Relaxed structures from a DFT study of CH4 adsorbed on β-Si3N4(0001) with 6.0 Cl and 6.0 NH per nm²

They can include metastable forms and reference structures, such as a clean host or a free molecule. Learned potentials proposed many of the starting structures, and made any amorphous part.

A slab (CCl9H31N60Si45), relaxed in r2SCAN+rVV10 with the first 60 atoms held:
146
Lattice="13.1581 0 0 -6.5791 11.3953 0 0 0 26" pbc="T T F"
H 10.907 0.976 5
H 6.859 1.361 5
H 1.971 1.461 5
H 4.328 4.775 5
H 0.28 5.159 5
H 8.55 5.26 5
H -2.251 8.573 5
H 6.859 8.957 5
H 1.971 9.058 5
H 4.546 1.866 5.36
H -0.657 2.727 5.36
H 9.268 3.005 5.359
H -2.033 5.664 5.36
H 5.922 6.525 5.36
H 2.689 6.803 5.359
H 4.546 9.463 5.36
H -0.657 10.323 5.36
H -3.89 10.602 5.359
N 8.772 0 6.197
Si 10.487 0.212 6.197
Si 7.731 1.379 6.197
Si 1.52 2.207 6.197
N -0.203 2.392 6.197
N 4.609 2.426 6.197
N 8.752 2.779 6.197
N 2.193 3.798 6.197
Si 3.908 4.011 6.197
Si 1.152 5.177 6.197
Si 8.099 6.006 6.197
N -1.97 6.225 6.197
N 6.376 6.191 6.197
N 2.173 6.577 6.197
N -4.386 7.597 6.197
Si -2.672 7.809 6.197
Si 7.731 8.975 6.197
Si 1.52 9.804 6.197
N -0.203 9.989 6.197
N 4.609 10.023 6.197
N -4.406 10.375 6.197
N 4.386 0 7.649
N 10.985 1.02 7.649
N 1.97 1.372 7.649
N 6.782 1.406 7.649
Si 5.059 1.591 7.649
Si -1.152 2.42 7.649
Si 9.251 3.586 7.649
N -2.193 3.799 7.649
N 4.406 4.818 7.649
N 0.203 5.205 7.649
N 8.549 5.171 7.649
Si -1.52 5.389 7.649
Si 5.427 6.218 7.649
Si 2.672 7.384 7.649
N 4.386 7.597 7.649
N -2.173 8.617 7.649
N 1.97 8.969 7.649
N 6.782 9.003 7.649
Si 5.059 9.188 7.649
Si -1.152 10.017 7.649
Si -3.908 11.183 7.649
N 8.772 0 9.105
Si 10.489 0.206 9.099
Si 7.736 1.384 9.098
Si 1.513 2.209 9.098
N -0.214 2.389 9.098
N 4.617 2.419 9.097
N 8.755 2.79 9.098
N 2.193 3.799 9.105
Si 3.909 4.004 9.098
Si 1.157 5.183 9.099
Si 8.092 6.008 9.098
N -1.961 6.217 9.098
N 6.365 6.187 9.098
N 2.176 6.588 9.098
N -4.386 7.597 9.105
Si -2.67 7.802 9.098
Si 7.736 8.981 9.098
Si 1.513 9.806 9.098
N -0.214 9.985 9.097
N 4.618 10.016 9.098
N -4.404 10.387 9.097
N 6.786 1.389 10.55
N 4.385 -0.001 10.646
N 10.969 1.026 10.551
N 1.983 1.384 10.55
Si 5.069 1.587 10.556
Si -1.16 2.413 10.558
Si 9.249 3.597 10.557
N -2.193 3.799 10.648
N 4.39 4.824 10.55
N 0.207 5.188 10.552
N 8.562 5.182 10.551
Si -1.509 5.386 10.558
Si 5.419 6.211 10.558
Si 2.67 7.395 10.558
N 4.386 7.597 10.648
N -2.19 8.622 10.55
N 1.983 8.981 10.55
N 6.786 8.986 10.551
Si 5.069 9.184 10.558
Si -1.16 10.01 10.557
Si -3.91 11.194 10.557
N -0.141 2.392 11.923
N 4.577 2.478 11.921
N 8.72 2.726 11.922
N 6.438 6.191 11.923
N -2 6.279 11.923
N 2.144 6.524 11.923
N -0.142 9.99 11.921
N 4.578 10.077 11.923
N -4.437 10.322 11.922
Si 10.464 0.22 11.993
Si 7.734 1.356 11.992
Si 1.537 2.222 11.993
Si 3.887 4.017 11.992
Si 1.157 5.155 11.993
Si 8.116 6.021 11.993
Si -2.693 7.817 11.993
Si 7.735 8.953 11.992
Si 1.536 9.82 11.992
N 8.772 0.001 12.059
N 2.193 3.798 12.06
N -4.386 7.597 12.061
H 4.579 1.951 12.785
H -0.599 2.655 12.786
H 9.177 2.989 12.786
H -2.002 5.751 12.786
H 5.98 6.452 12.787
H 2.601 6.787 12.787
H 4.573 9.548 12.786
H -0.599 10.254 12.785
H -3.979 10.585 12.785
Cl 10.965 1.099 13.797
Cl 2.048 1.349 13.796
Cl 6.723 1.351 13.796
Cl 4.39 4.891 13.795
Cl 8.627 5.147 13.797
Cl 0.148 5.152 13.799
Cl -2.192 8.697 13.796
Cl 2.045 8.948 13.795
Cl 6.724 8.951 13.797
H 4.492 7.609 15.466
H 2.991 6.827 16.011
C 3.881 7.366 16.333
H 3.588 8.285 16.836
H 4.456 6.742 17.015

A slab (CCl9H31N60Si45), relaxed in r2SCAN+rVV10 with the first 60 atoms held:
146
Lattice="13.1581 0 0 -6.5791 11.3953 0 0 0 26" pbc="T T F"
H 10.907 0.976 5
H 6.859 1.361 5
H 1.971 1.461 5
H 4.328 4.775 5
H 0.28 5.159 5
H 8.55 5.26 5
H -2.251 8.573 5
H 6.859 8.957 5
H 1.971 9.058 5
H 4.546 1.866 5.36
H -0.657 2.727 5.36
H 9.268 3.005 5.359
H -2.033 5.664 5.36
H 5.922 6.525 5.36
H 2.689 6.803 5.359
H 4.546 9.463 5.36
H -0.657 10.323 5.36
H -3.89 10.602 5.359
N 8.772 0 6.197
Si 10.487 0.212 6.197
Si 7.731 1.379 6.197
Si 1.52 2.207 6.197
N -0.203 2.392 6.197
N 4.609 2.426 6.197
N 8.752 2.779 6.197
N 2.193 3.798 6.197
Si 3.908 4.011 6.197
Si 1.152 5.177 6.197
Si 8.099 6.006 6.197
N -1.97 6.225 6.197
N 6.376 6.191 6.197
N 2.173 6.577 6.197
N -4.386 7.597 6.197
Si -2.672 7.809 6.197
Si 7.731 8.975 6.197
Si 1.52 9.804 6.197
N -0.203 9.989 6.197
N 4.609 10.023 6.197
N -4.406 10.375 6.197
N 4.386 0 7.649
N 10.985 1.02 7.649
N 1.97 1.372 7.649
N 6.782 1.406 7.649
Si 5.059 1.591 7.649
Si -1.152 2.42 7.649
Si 9.251 3.586 7.649
N -2.193 3.799 7.649
N 4.406 4.818 7.649
N 0.203 5.205 7.649
N 8.549 5.171 7.649
Si -1.52 5.389 7.649
Si 5.427 6.218 7.649
Si 2.672 7.384 7.649
N 4.386 7.597 7.649
N -2.173 8.617 7.649
N 1.97 8.969 7.649
N 6.782 9.003 7.649
Si 5.059 9.188 7.649
Si -1.152 10.017 7.649
Si -3.908 11.183 7.649
N 8.772 0 9.105
Si 10.489 0.206 9.098
Si 7.736 1.384 9.098
Si 1.512 2.209 9.099
N -0.215 2.389 9.098
N 4.617 2.418 9.098
N 8.755 2.79 9.098
N 2.193 3.798 9.105
Si 3.909 4.004 9.098
Si 1.157 5.182 9.098
Si 8.092 6.008 9.098
N -1.962 6.217 9.098
N 6.365 6.186 9.098
N 2.176 6.588 9.097
N -4.386 7.597 9.105
Si -2.67 7.802 9.098
Si 7.736 8.981 9.098
Si 1.513 9.806 9.098
N -0.214 9.986 9.098
N 4.618 10.016 9.098
N -4.404 10.387 9.098
N 1.983 8.98 10.55
N 4.386 0 10.648
N 10.968 1.025 10.55
N 1.982 1.384 10.552
N 6.785 1.389 10.551
Si 5.069 1.587 10.558
Si -1.161 2.413 10.558
Si 9.249 3.596 10.558
N -2.193 3.799 10.648
N 4.389 4.824 10.55
N 0.207 5.188 10.55
N 8.562 5.182 10.551
Si -1.51 5.386 10.558
Si 5.419 6.211 10.557
Si 2.671 7.395 10.556
N 4.387 7.596 10.646
N -2.19 8.623 10.551
N 6.786 8.986 10.551
Si 5.07 9.184 10.557
Si -1.16 10.01 10.557
Si -3.91 11.194 10.558
N -0.143 2.393 11.923
N 4.578 2.48 11.923
N 8.721 2.725 11.922
N 6.438 6.19 11.922
N -2.001 6.279 11.922
N 2.144 6.524 11.921
N -0.142 9.988 11.922
N 4.578 10.076 11.921
N -4.438 10.322 11.923
Si 10.465 0.219 11.992
Si 7.735 1.355 11.992
Si 1.536 2.223 11.993
Si 3.885 4.019 11.993
Si 1.157 5.156 11.992
Si 8.117 6.021 11.992
Si -2.693 7.817 11.993
Si 7.735 8.953 11.993
Si 1.537 9.819 11.992
N 8.771 -0.001 12.059
N 2.193 3.799 12.06
N -4.386 7.597 12.06
H 4.578 1.952 12.786
H -0.6 2.658 12.787
H 9.181 2.985 12.785
H -1.998 5.752 12.787
H 5.981 6.455 12.785
H 2.601 6.788 12.785
H 4.578 9.548 12.785
H -0.598 10.252 12.786
H -3.979 10.585 12.786
Cl 10.965 1.096 13.795
Cl 6.723 1.35 13.797
Cl 2.043 1.351 13.799
Cl 4.387 4.898 13.797
Cl 8.627 5.147 13.797
Cl 0.148 5.154 13.795
Cl -2.192 8.696 13.797
Cl 2.048 8.945 13.796
Cl 6.722 8.947 13.796
H 10.947 3.816 15.546
H -0.74 2.925 15.995
C -1.619 3.439 16.378
H 10.939 2.747 16.964
H -1.306 4.273 17.004

A slab (CCl9H31N60Si45), relaxed in r2SCAN+rVV10 with the first 60 atoms held:
146
Lattice="13.1581 0 0 -6.5791 11.3953 0 0 0 26" pbc="T T F"
H 10.907 0.976 5
H 6.859 1.361 5
H 1.971 1.461 5
H 4.328 4.775 5
H 0.28 5.159 5
H 8.55 5.26 5
H -2.251 8.573 5
H 6.859 8.957 5
H 1.971 9.058 5
H 4.546 1.866 5.36
H -0.657 2.727 5.36
H 9.268 3.005 5.359
H -2.033 5.664 5.36
H 5.922 6.525 5.36
H 2.689 6.803 5.359
H 4.546 9.463 5.36
H -0.657 10.323 5.36
H -3.89 10.602 5.359
N 8.772 0 6.197
Si 10.487 0.212 6.197
Si 7.731 1.379 6.197
Si 1.52 2.207 6.197
N -0.203 2.392 6.197
N 4.609 2.426 6.197
N 8.752 2.779 6.197
N 2.193 3.798 6.197
Si 3.908 4.011 6.197
Si 1.152 5.177 6.197
Si 8.099 6.006 6.197
N -1.97 6.225 6.197
N 6.376 6.191 6.197
N 2.173 6.577 6.197
N -4.386 7.597 6.197
Si -2.672 7.809 6.197
Si 7.731 8.975 6.197
Si 1.52 9.804 6.197
N -0.203 9.989 6.197
N 4.609 10.023 6.197
N -4.406 10.375 6.197
N 4.386 0 7.649
N 10.985 1.02 7.649
N 1.97 1.372 7.649
N 6.782 1.406 7.649
Si 5.059 1.591 7.649
Si -1.152 2.42 7.649
Si 9.251 3.586 7.649
N -2.193 3.799 7.649
N 4.406 4.818 7.649
N 0.203 5.205 7.649
N 8.549 5.171 7.649
Si -1.52 5.389 7.649
Si 5.427 6.218 7.649
Si 2.672 7.384 7.649
N 4.386 7.597 7.649
N -2.173 8.617 7.649
N 1.97 8.969 7.649
N 6.782 9.003 7.649
Si 5.059 9.188 7.649
Si -1.152 10.017 7.649
Si -3.908 11.183 7.649
N 8.772 0 9.105
Si 10.489 0.205 9.099
Si 7.736 1.384 9.098
Si 1.512 2.209 9.098
N -0.215 2.389 9.098
N 4.618 2.419 9.098
N 8.755 2.79 9.098
N 2.193 3.799 9.105
Si 3.909 4.004 9.099
Si 1.157 5.182 9.098
Si 8.092 6.008 9.099
N -1.962 6.217 9.098
N 6.365 6.187 9.098
N 2.176 6.588 9.098
N -4.386 7.597 9.105
Si -2.67 7.802 9.098
Si 7.736 8.981 9.098
Si 1.513 9.806 9.098
N -0.214 9.986 9.097
N 4.618 10.015 9.098
N -4.404 10.387 9.097
N 4.386 0 10.646
N 10.968 1.025 10.551
N 1.983 1.384 10.55
N 6.786 1.389 10.55
Si 5.069 1.587 10.557
Si -1.16 2.413 10.558
Si 9.248 3.597 10.558
N -2.193 3.798 10.648
N 4.389 4.824 10.551
N 0.207 5.188 10.551
N 8.562 5.182 10.551
Si -1.51 5.386 10.557
Si 5.419 6.211 10.558
Si 2.67 7.395 10.558
N 4.386 7.597 10.648
N -2.19 8.623 10.55
N 1.982 8.98 10.551
N 6.786 8.986 10.551
Si 5.069 9.184 10.558
Si -1.161 10.01 10.557
Si -3.909 11.194 10.557
N -0.141 2.392 11.923
N 4.578 2.48 11.921
N 8.72 2.725 11.922
N 6.438 6.19 11.923
N -2 6.279 11.922
N 2.142 6.523 11.923
N -0.143 9.99 11.921
N 4.578 10.076 11.923
N -4.436 10.322 11.921
Si 10.464 0.22 11.993
Si 7.734 1.356 11.993
Si 1.537 2.222 11.993
Si 3.886 4.018 11.992
Si 1.156 5.154 11.993
Si 8.117 6.021 11.993
Si -2.693 7.817 11.992
Si 7.736 8.954 11.992
Si 1.536 9.82 11.992
N 8.771 0 12.059
N 2.193 3.798 12.06
N -4.386 7.597 12.059
H 4.578 1.952 12.785
H -0.598 2.657 12.786
H 9.176 2.99 12.786
H -2.001 5.751 12.786
H 5.982 6.457 12.787
H 2.596 6.79 12.787
H 4.573 9.547 12.786
H -0.6 10.254 12.785
H -3.979 10.586 12.785
Cl 10.966 1.096 13.798
Cl 2.048 1.348 13.796
Cl 6.723 1.351 13.796
Cl 4.388 4.893 13.798
Cl 0.145 5.15 13.797
Cl 8.627 5.148 13.797
Cl -2.191 8.696 13.796
Cl 2.043 8.948 13.796
Cl 6.726 8.949 13.795
H 4.372 7.481 15.366
H 4.465 9.046 16.202
C 4.423 7.967 16.338
H 5.316 7.63 16.861
H 3.54 7.707 16.918

A slab (CCl9H31N60Si45), relaxed in r2SCAN+rVV10 with the first 60 atoms held:
146
Lattice="13.1581 0 0 -6.5791 11.3953 0 0 0 26" pbc="T T F"
H 10.907 0.976 5
H 6.859 1.361 5
H 1.971 1.461 5
H 4.328 4.775 5
H 0.28 5.159 5
H 8.55 5.26 5
H -2.251 8.573 5
H 6.859 8.957 5
H 1.971 9.058 5
H 4.546 1.866 5.36
H -0.657 2.727 5.36
H 9.268 3.005 5.359
H -2.033 5.664 5.36
H 5.922 6.525 5.36
H 2.689 6.803 5.359
H 4.546 9.463 5.36
H -0.657 10.323 5.36
H -3.89 10.602 5.359
N 8.772 0 6.197
Si 10.487 0.212 6.197
Si 7.731 1.379 6.197
Si 1.52 2.207 6.197
N -0.203 2.392 6.197
N 4.609 2.426 6.197
N 8.752 2.779 6.197
N 2.193 3.798 6.197
Si 3.908 4.011 6.197
Si 1.152 5.177 6.197
Si 8.099 6.006 6.197
N -1.97 6.225 6.197
N 6.376 6.191 6.197
N 2.173 6.577 6.197
N -4.386 7.597 6.197
Si -2.672 7.809 6.197
Si 7.731 8.975 6.197
Si 1.52 9.804 6.197
N -0.203 9.989 6.197
N 4.609 10.023 6.197
N -4.406 10.375 6.197
N 4.386 0 7.649
N 10.985 1.02 7.649
N 1.97 1.372 7.649
N 6.782 1.406 7.649
Si 5.059 1.591 7.649
Si -1.152 2.42 7.649
Si 9.251 3.586 7.649
N -2.193 3.799 7.649
N 4.406 4.818 7.649
N 0.203 5.205 7.649
N 8.549 5.171 7.649
Si -1.52 5.389 7.649
Si 5.427 6.218 7.649
Si 2.672 7.384 7.649
N 4.386 7.597 7.649
N -2.173 8.617 7.649
N 1.97 8.969 7.649
N 6.782 9.003 7.649
Si 5.059 9.188 7.649
Si -1.152 10.017 7.649
Si -3.908 11.183 7.649
N 8.772 0 9.105
Si 10.488 0.205 9.098
Si 7.735 1.384 9.098
Si 1.513 2.209 9.098
N -0.214 2.389 9.098
N 4.618 2.419 9.098
N 8.754 2.79 9.097
N 2.193 3.798 9.104
Si 3.909 4.004 9.098
Si 1.157 5.182 9.098
Si 8.092 6.008 9.098
N -1.962 6.217 9.097
N 6.365 6.187 9.098
N 2.176 6.588 9.098
N -4.386 7.597 9.105
Si -2.67 7.802 9.098
Si 7.736 8.981 9.098
Si 1.513 9.806 9.098
N -0.214 9.986 9.098
N 4.618 10.016 9.098
N -4.404 10.387 9.098
N 0.206 5.188 10.55
N 4.386 0 10.648
N 10.968 1.025 10.551
N 1.983 1.384 10.55
N 6.785 1.389 10.551
Si 5.069 1.588 10.558
Si -1.161 2.413 10.557
Si 9.248 3.596 10.557
N 10.964 3.798 10.647
N 4.389 4.824 10.55
N 8.562 5.182 10.55
Si -1.51 5.385 10.556
Si 5.419 6.212 10.558
Si 2.67 7.395 10.557
N 4.386 7.597 10.648
N -2.19 8.622 10.55
N 1.983 8.981 10.55
N 6.786 8.987 10.551
Si 5.069 9.185 10.558
Si -1.16 10.01 10.557
Si -3.91 11.194 10.558
N -0.142 2.393 11.921
N 4.578 2.481 11.922
N 8.72 2.725 11.922
N 6.438 6.191 11.922
N -2.002 6.276 11.921
N 2.141 6.524 11.922
N -0.141 9.989 11.922
N 4.579 10.077 11.923
N -4.436 10.322 11.924
Si 10.465 0.221 11.993
Si 7.734 1.355 11.993
Si 1.537 2.224 11.992
Si 3.885 4.019 11.992
Si 1.155 5.155 11.992
Si 8.117 6.021 11.993
Si -2.692 7.816 11.992
Si 7.736 8.953 11.993
Si 1.537 9.819 11.993
N 8.772 0 12.061
N 2.193 3.8 12.059
N -4.386 7.597 12.06
H 4.574 1.952 12.785
H -0.599 2.656 12.785
H 9.178 2.988 12.786
H -2.001 5.749 12.785
H 5.981 6.454 12.786
H 2.598 6.787 12.786
H 4.576 9.549 12.786
H -0.599 10.251 12.786
H -3.978 10.585 12.788
Cl 10.967 1.1 13.796
Cl 6.721 1.348 13.797
Cl 2.045 1.351 13.794
Cl 4.386 4.899 13.796
Cl 0.143 5.149 13.796
Cl 8.627 5.147 13.797
Cl -2.188 8.69 13.795
Cl 2.048 8.946 13.797
Cl 6.724 8.948 13.798
H -4.24 10.25 15.784
H -2.694 11.125 15.874
C -3.506 10.693 16.455
H 2.599 0.078 17.048
H -3.109 9.924 17.113
